Computed values

Formula; Symmetry; Functional; Result
tetragonal MoPd₁₂In₃; No. 123; r²SCAN; "nearest neighbours (Mo–Pd) 2.72 Å; nearest neighbours (Pd–Pd) 2.72 Å; nearest neighbours (Pd–In) 2.79 Å"
Zr2Mn3Ir; R-3m; r²SCAN; "nearest neighbours (Mn–Mn) 2.57 Å; nearest neighbours (Mn–Ir) 2.61 Å; nearest neighbours (Zr–Ir) 3.01 Å"
orthorhombic Au₁₂In₃Sn; No. 25; r²SCAN; "nearest neighbours (Au–Au) 2.90 Å; nearest neighbours (Au–In) 2.91 Å; nearest neighbours (Au–Sn) 2.95 Å"
orthorhombic Sr₃FeN₃; No. 63; r²SCAN; "nearest neighbours (Fe–N) 1.81 Å; nearest neighbours (Sr–N) 2.48 Å"
Ra2YCu2CoO7; Pmmm; r²SCAN+U; "nearest neighbours (Co–O) 1.80 Å; nearest neighbours (Cu–O) 1.95 Å; nearest neighbours (Y–O) 2.40 Å; nearest neighbours (Ra–O) 2.78 Å"
orthorhombic Fr₂S₃; No. 36; r²SCAN+rVV10; "nearest neighbours (S–S) 2.09 Å; nearest neighbours (Fr–S) 3.48 Å"
rhombohedral MgCu₅; No. 155; r²SCAN; "nearest neighbours (Cu–Cu) 2.52 Å; nearest neighbours (Mg–Cu) 2.60 Å"
CrPSe3; Pnma; r²SCAN+rVV10; "nearest neighbours (P–Se) 2.31 Å; nearest neighbours (Cr–Se) 2.48 Å"
Fe2Pt3Al; Cmmm; r²SCAN; "nearest neighbours (Pt–Al) 2.62 Å; nearest neighbours (Fe–Pt) 2.63 Å"
tetragonal WNi₆Rh; No. 139; r²SCAN; "nearest neighbours (Ni–Ni) 2.45 Å; nearest neighbours (Ni–Rh) 2.57 Å; nearest neighbours (W–Ni) 2.57 Å"
SrCaCr2O8; I-4m2; r²SCAN; "nearest neighbours (Cr–O) 1.64 Å; nearest neighbours (Ca–O) 2.46 Å; nearest neighbours (Sr–O) 2.48 Å"
tetragonal Y₅Rh₄In; No. 123; r²SCAN; "nearest neighbours (Y–Rh) 2.94 Å; nearest neighbours (Y–In) 3.33 Å"
orthorhombic Tl₄I₃F; No. 71; r²SCAN+rVV10; "nearest neighbours (Tl–F) 2.60 Å; nearest neighbours (Tl–I) 3.42 Å"
Sc2TiRh5B2; P4/mbm; r²SCAN; "nearest neighbours (Rh–B) 2.20 Å; nearest neighbours (Ti–Rh) 2.63 Å; nearest neighbours (Sc–B) 2.66 Å"
monoclinic Tl₃AtCl₂; No. 15; r²SCAN+rVV10; "nearest neighbours (Tl–Cl) 3.13 Å; nearest neighbours (Tl–At) 3.35 Å"
tetragonal Sr₂RhPt₃Zn₄; No. 115; r²SCAN; "nearest neighbours (Pt–Zn) 2.52 Å; nearest neighbours (Rh–Zn) 2.52 Å; nearest neighbours (Sr–Zn) 3.27 Å"
BaCo2(PO4)2; R-3; r²SCAN+U; "nearest neighbours (P–O) 1.51 Å; nearest neighbours (Co–O) 2.08 Å; nearest neighbours (Ba–O) 2.88 Å"
monoclinic Nb₂PtSe₄S₂; No. 12; r²SCAN+rVV10; "nearest neighbours (Pt–Se) 2.45 Å; nearest neighbours (Nb–S) 2.50 Å"
orthorhombic Sc₅Ga₂As; No. 38; r²SCAN; "nearest neighbours (Sc–As) 2.73 Å; nearest neighbours (Sc–Ga) 2.74 Å"
cubic Cu₃CdTi₄O₁₂; No. 204; r²SCAN; "nearest neighbours (Cu–O) 1.95 Å; nearest neighbours (Ti–O) 1.96 Å; nearest neighbours (Cd–O) 2.61 Å"
Ag2NpI8; C2/m; r²SCAN+rVV10; "nearest neighbours (I–I) 2.74 Å; nearest neighbours (Ag–I) 2.76 Å; nearest neighbours (Np–I) 3.00 Å"
orthorhombic MnRu₅Ga₆; No. 71; r²SCAN; "nearest neighbours (Ru–Ga) 2.53 Å; nearest neighbours (Mn–Ga) 2.68 Å"
rhombohedral LaTi₄Se₈; No. 166; r²SCAN; "nearest neighbours (Ti–Se) 2.56 Å; nearest neighbours (La–Se) 2.95 Å"
trigonal Ti₃Fe₂Co; No. 164; r²SCAN; "nearest neighbours (Ti–Fe) 2.55 Å; nearest neighbours (Ti–Co) 2.58 Å"
monoclinic Ag₂Au₈Ga; No. 12; r²SCAN; "nearest neighbours (Au–Ga) 2.76 Å; nearest neighbours (Au–Au) 2.83 Å; nearest neighbours (Ag–Au) 2.86 Å"
rhombohedral Ba₆Rh₂PdAg; No. 146; r²SCAN; "nearest neighbours (Ba–Rh) 3.00 Å; nearest neighbours (Ba–Pd) 3.19 Å; nearest neighbours (Ba–Ag) 3.34 Å"
orthorhombic Mg₂SiTe₄; No. 62; r²SCAN+rVV10; "nearest neighbours (Si–Te) 2.49 Å; nearest neighbours (Mg–Te) 2.89 Å"
ZrAuGaSn; Pmmm; r²SCAN; "nearest neighbours (Au–Sn) 2.94 Å; nearest neighbours (Zr–Ga) 2.94 Å"
triclinic C₁₃H₁₄BrNO; No. 2; r²SCAN+rVV10; "nearest neighbours (H–N) 1.02 Å; nearest neighbours (C–H) 1.08 Å; nearest neighbours (C–O) 1.26 Å; nearest neighbours (C–N) 1.33 Å; nearest neighbours (C–C) 1.39 Å; nearest neighbours (C–Br) 1.91 Å"
SrRh2Ir3; P6/mmm; r²SCAN; "nearest neighbours (Rh–Ir) 2.64 Å; nearest neighbours (Sr–Rh) 3.08 Å"
K2CuPd3F12; C2/m; r²SCAN+U; "nearest neighbours (Cu–F) 1.89 Å; nearest neighbours (Pd–F) 1.92 Å; nearest neighbours (K–F) 2.73 Å"
tetragonal SrMg₃SnN₄; No. 88; r²SCAN; "nearest neighbours (Mg–N) 2.04 Å; nearest neighbours (Sn–N) 2.05 Å; nearest neighbours (Sr–N) 2.85 Å"